- Sn in place of one Si atom 0.6 Å below the Co/Si-terminated CoSi(100) surface, Sn relaxes off the site: r²SCAN+rVV10 on rescaled rev-vdW-DF2 geometries (remark: the same calculation in rev-vdW-DF2 missed its lab check on pure metals; the slab may have a lower magnetic state) segregation energy ΔE$_{seg}$ referenced to a like site 4.4 Å beneath the surface (negative values favour this site) -1.66 eV
- (Y, Ta) co-doped monoclinic Hf$_{0.5}$Zr$_{0.5}$O$_{2}$ (P21/c) with 6.25% Y and 6.25% Ta on the cation sites, clamped to the polar phase's (001) plane at -2% biaxial strain, in its own lowest orientation, one quasi-random Hf14Zr14Y2Ta2O64 cell: DFT (r2SCAN) (remark: not checked against measurements) computed E$_{gap}$ (counting any defect levels) 4.11 eV
- the gas-phase dissociative electron attachment e⁻ + WH2Cl2 → WH2Cl + Cl⁻: r²SCAN-D4//ωB97X-D3(BJ) (remark: not checked against measurements) thermochemical onset at 0 K 0.99 eV
- the reaction Mo(Cp)* + O* → Mo(cyclo[CCHCHCHCH])* + OH* on Mo(111): optB88-vdW//rev-vdW-DF2 (remark: this method puts whole depositions too far uphill) ΔE$_{rxn}$ (species adsorbed separately) 0.92 eV
- single Cs atom on freestanding pristine monolayer 1T-PtSe$_{2}$: r²SCAN+rVV10 (remark: not checked against measurements; may not be converged) penetration barrier through the sheet from the landing site 6.38 eV
- alpha-tellurium dioxide, H$_\text{i}$ center: DFT (r2SCAN) r$_{min}$(H–O), charge state q = +1 0.97 Å, r$_{min}$(H–O), charge state q = -1 1.01 Å
- Si (silicon), (Ga$_\text{Si}$–C$_\text{i}$) defect complex, net spin 1 μB at charge 0 and 0 μB at charge -1, in a metastable form at charge -1: hybrid DFT (HSE06) (remark: such energies were too low in their lab check) vertical absorption energy for exciting an electron from the defect at charge -1 to the conduction band 0.18 eV, vertical emission energy for radiative hole capture at charge state -1 0.96 eV, Franck-Condon photoionization energy for hole release from charge 0 1.12 eV
- amorphous GaZnO_x (Ga/Zn = 2/1), Ga atom (neighbours O at 1.84, 1.86, 1.96 and 1.99 Å; nearest metal Zn at 2.58 Å; 1.98 Å from the defect) at an O vacancy (charge +1; the missing O was bonded to 1 Ga and 2 Zn; nearest metals Zn at 1.5 Å, Ga at 2.0 Å, Zn at 2.8 Å, Ga at 3.0 Å and Zn at 3.1 Å): DFT (r2SCAN) (remark: a learned potential made the glass; this form is never the stable one in HSE06) local s spin magnetization inside the PAW sphere 0.035 electrons, spin-up minus spin-down p occupancy of the atom's PAW sphere 0.064 electrons, d-orbital spin population in the atom's PAW sphere 0.018 electrons
- hydroxylated anatase TiO$_{2}$(001) (4.7 terminal OH nm⁻²), reaction O-H* + AlMe3 → O-AlMe2* + CH4 (first ligand exchange), 1.28 nm² cell: r²SCAN+rVV10 (remark: not checked against measurements) adsorption energy before reaction (negative if bound) -1.40 eV, reaction energy for the lowest-energy site found, between separated reactants and separated products -3.01 eV
- amorphous HfO$_{2}$ film on amorphous Al$_{2}$O$_{3}$, O atom (bonded to 2 Al at 1.87 to 1.89 Å and 2 Hf at 2.19 Å; 0.3 Å into the amorphous HfO2 from the interface) in a stack: r²SCAN ΔSCF on HSE06 geometries (remark: atoms' shifts narrowly missed their lab check; one small model of the interface) O 1s core-level shift with respect to the mean binding energy in the a-HfO$_{2}$ interior 0.62 eV
- the gas-phase dissociative electron attachment e⁻ + ZnEt(vinyl) → ZnEt + C2H3⁻: PBE0-D3(BJ)//ωB97X-D3(BJ) (remark: not checked against measurements) thermochemical onset at 0 K 2.74 eV
- an isolated pair of neutral Mg and S atoms, lowest electronic state found, spin-unrestricted: scalar-relativistic r²SCAN ⟨S**2⟩ at r = 1.5 Å 0.00, ⟨S**2⟩ at r = 1.6 Å 0.00, ⟨S**2⟩ at r = 1.8 Å 0.00, ⟨S**2⟩ at r = 2 Å 0.00
- cyclo[C(CH2)CHCHCHCH] adsorbed on Sc/Si-terminated ScSi(010) (axes c < a < b): rev-vdW-DF2 ΔZPVE on adsorption -0.02 eV, net QTAIM charge on the adsorbate -1.22 e, work function change upon adsorption at one adsorbate per 1.16 nm² 0.64 eV, highest adsorbate normal-mode frequency (harmonic approximation) 3137 cm^-1
- Hf$_{0.5}$Zr$_{0.5}$O$_{2}$:Ce (Pca2₁, Ce on 6.25% of cation sites), (001) film at -3% biaxial strain, one quasi-random Hf15Zr15Ce2O64 cell: DFT-LDA (remark: not checked against measurements) cell parameter a 5.058 Å, b 4.874 Å, c 5.160 Å
- gas-phase dissociative ionization e⁻ + TeH(tBu) → TeH⁺ + tBu + 2 e⁻: CCSD(T)//ωB97X-D3(BJ) (remark: not checked against measurements) thermochemical onset at 0 K 11.03 eV
- reaction Cu(P(CH3)3)(Cp)* → Cu(Cp)* + P(CH3)3* on Al-terminated θ-CuAl2(001): harmonic transition-state theory on optB88-vdW//rev-vdW-DF2 (remark: the same calculation in rev-vdW-DF2 missed its lab check on barriers) log10 of the rate constant of the forward reaction in s⁻¹ at 200 °C 8.8, log10 of the rate constant of the forward reaction in s⁻¹ at 300 °C 9.5, log10 of the rate constant of the forward reaction in s⁻¹ at 400 °C 9.9, log₁₀(k_−1/s⁻¹), reverse step, per site with θ = 1 for each reacting adsorbate, T = 300 °C 5.7, log10 of the reaction probability per gas-surface collision at 300 °C 0.0
- V_Ru on Ru$_{2}$Al$_{3}$(001) (Os$_{2}$Al$_{3}$ prototype, Al termination), ideal cut, lowest-energy termination: RPBE (remark: not checked against measurements; uses lower magnetic states in which it wasn't relaxed) ΔE$_{f}$^eff vs. stoichiometric bulk at 300 °C 1.38 eV
- CoSi$_{2}$ (cobalt disilicide) (space group No. 225), off-center Ta_Co: DFT (r2SCAN) (remark: not checked against measurements) relative formation energy of Ta (most stable site = 0) under extreme Co-rich conditions, at which a native defect forms at no energy cost 2.05 eV, relative formation energy of Ta (most stable site = 0) under extreme Si-rich conditions, at which a native defect forms at no energy cost 1.11 eV, relative formation energy of Ta (most stable site = 0) at chemical potentials midway between the two limits 1.58 eV
- 2H-molybdenum disulphide (space group No. 194), Li$_\text{Mo}$ center, with the pure elements as reservoirs: rev-vdW-DF2 with HSE06 band edges (remark: not checked against measurements) defect formation energy at mid-gap 3.97 eV, lowest-formation-energy charge state at midgap -1 e
- amorphous indium gallium zinc oxide with an atomic ratio of In:Ga:Zn = 2:2:1, In atom (bonded to 6 O; 3.39 Å from the defect) at interstitial H (charge -1; as H on metal; nearest metals In at 1.9 Å, In at 2.0 Å, Ga at 2.8 Å, Ga at 3.0 Å and In at 3.3 Å): HSE06 on r²SCAN geometries (remark: such values missed their lab check, which had only other elements; a learned potential made the glass; usually not the lowest form at this charge; the sign means little, as η is near 1) ¹¹⁵In NQCC (C_Q) 173 MHz
- monoclinic hafnia, (Sn$_\text{Hf}$–v$_\text{O}$) defect complex, charge +1, spin 1/2, on the O site with 3 Hf at a mean 2.08 Å, about C1 symmetry, nucleus: O with 3 Hf at 2.14 to 2.21 Å and 1 Sn at 2.18 Å, 2.18 Å from the atom with the most spin: r²SCAN on HSE06 geometries (remark: this charge is never the stable one) ¹⁷O quadrupolar coupling constant C$_{Q}$ -2.28 MHz, local spin population from Voronoi analysis 0.091 electrons
- amorphous GaZnO_x (Ga/Zn = 1/1), Zn atom (bonded to 4 O; 3.59 Å from the defect) at an O vacancy (charge 0; the missing O was bonded to 2 Ga and 1 Zn; nearest metals Ga at 1.4 Å, Zn at 1.8 Å, Ga at 2.1 Å, Ga at 3.3 Å and Zn at 3.3 Å): LAK on r²SCAN geometries (remark: such values missed their lab check; a learned potential made the glass) zinc-67 quadrupolar coupling C_Q 25.5 MHz
- amorphous Ga2O3, O atom (bonded to 3 Ga; 2.96 Å from the defect) (the higher in coupling of 2 such) at an O vacancy (charge 0; the missing O was bonded to 3 Ga; nearest metals Ga at 1.2 Å, Ga at 1.9 Å, Ga at 2.5 Å, Ga at 3.3 Å and Ga at 3.4 Å): LAK on r²SCAN geometries (remark: such values missed their lab check; a learned potential made the glass; includes a lasting rearrangement of the glass) ¹⁷O quadrupole coupling C_Q (eQV_zz/h) 5.05 MHz
- Ru$_{5}$Si$_{3}$ (space group No. 55), r2SCAN structure, axes c < a < b: r²SCAN + SOC + Boltzmann transport with a constant mean free path (remark: the same calculation in r2SCAN missed its lab check; the mean Hall coefficient's sign depends on the scattering that is assumed; so anisotropic that a polycrystal's value can lie far from the mean) ordinary low-field Hall coefficient R$_{H}$ for B ∥ a at 295 K (negative for electrons) -0.150 ×10⁻¹⁰ m³/C, ordinary R$_{H}$ (B ∥ b, B → 0, 295 K) 0.938 ×10⁻¹⁰ m³/C, low-field ordinary Hall coefficient R$_{H}$ at 295 K for B ∥ c 0.210 ×10⁻¹⁰ m³/C, 295 K ordinary Hall coeff. (low field, avg. over directions, − for electrons, + for holes) 0.333 ×10⁻¹⁰ m³/C
- loss of PH$_{3}$ from LaCl$_{3}$(PH$_{3}$) to give LaCl$_{3}$ in the gas phase: B2GP-PLYP-D3(BJ)//ωB97X-D3(BJ) (remark: not checked against measurements) dissociation energy at 0 K 0.81 eV
- Al (aluminum) (space group No. 225), Zn solute substituting for Al at the edge dislocation with Burgers vector 1/2⟨110⟩, Burgers vector 1/2⟨110⟩, line along ⟨112⟩, glide plane (111), one defect per 9.8 Å of line: DFT (PBEsol) distance between Zn and its closest neighboring atom at the core 2.64 Å, Löwdin charge on Zn at the dislocation core 1.24 e, lowest-energy site to core center distance 3.4 Å, excess Voronoi cell volume at its preferred segregation site in the solute-free core -2.0 %
- gaseous IrO2Cl2, name: dichlorodioxoiridium: ωB97M-V without VV10//ωB97X-D3(BJ) (remark: not checked against measurements) isotropic static electronic polarizability 11.1 Å^3
- amorphous In-Ga-Zn oxide (In:Ga:Zn = 2:1:1), O atom (bonded to 1 In, 1 Ga and 1 Zn at 1.80 to 2.12 Å), defect-free, quenched sample 6: HSE06 on r²SCAN geometries (remark: such values missed their lab check; a learned potential made the glass) ¹⁷O quadrupole coupling C_Q (eQV_zz/h) 5.46 MHz
- 3-atom Cu cluster on the bare TaC(100) surface, unreacted with the surface: DFT (PBEsol) (remark: the same calculation in r2SCAN+rVV10 missed its lab check) energy of the heaped or upright form less the flat-lying form 0.63 eV
- InGaZnO$_{4}$ (amorphous), O atom (bonded to 2 In and 1 Ga; to 3 In and 1 Ga without the defect; 2.36 Å from the defect) at an O vacancy holding one H (charge +1; as H on metal; the missing O was bonded to 3 In and 1 Ga; nearest metals In at 1.9 Å, In at 2.1 Å, Ga at 2.4 Å, In at 2.4 Å and Ga at 3.3 Å): DFT (r2SCAN) (remark: such values missed their lab check; a learned potential made the glass; includes a lasting rearrangement of the glass) ¹⁷O quadrupole coupling C_Q (eQV_zz/h) 5.99 MHz, electric-field-gradient (EFG) asymmetry η 0.19
- h-BN-like AlN with 41.7% Sc substitution on the cation sublattice, layers constrained to be planar, clamped to the wurtzite phase's (0001) plane at -2% biaxial strain, one quasi-random Al28Sc20N48 cell: DFT-LDA (remark: not checked against measurements) ΔE vs. wurtzite film 231.0 meV per formula unit
- HfSiO4 (space group I41/amd), vacancy of Hf, charge -1, spin 1/2, about C1 symmetry, nucleus: Hf with 8 O at 2.09 to 2.28 Å, 4.23 Å from the atom with the most spin: DD-PBE0 on HSE06 geometries (remark: this charge is never the stable one) local spin population from Voronoi analysis 0.000 electrons